Calculated properties

lutetium niobium vanadium oxide Lu2NbVO8 (I-4) by BEEF-vdW (remark: doubtful: the cell and its end members may not have kept one structure) -> ΔE_mix vs. I41/a LuVO4 and I41/a LuNbO4 3.590 meV/atom